GGA-PBEsol run on LiNaTeF6 (#149) (remark: doubtful: the cell and its end members may not have kept one structure) finished: mixing energy relative to Li2TeF6 and Na2TeF6 in the P312 structure = 28.91 meV per atom